DFT results

Calculations on [Ru(C10H8N2)(H2O)4]3+ in water (octahedral, doublet, ligand bound by 2 ring N; ligand, in any protonation state: 2,2′-bipyridine) with ωB97M-V/SMD//B3LYP-D4 with no outer waters yield a lowest Wiberg bond order from Ru to the ligand's ring N of 0.51, a highest Wiberg bond order from Ru to the ligand's ring N of 0.53, a WBI_min(Ru–OH2) of 0.27 and a max. WBI(Ru–OH2) of 0.41.